Calculated properties

InB2N3 (Cm); DFT-PBE; mean separation ⟨d⟩ between indium and its 3 closest neighbors: 2.150 angstrom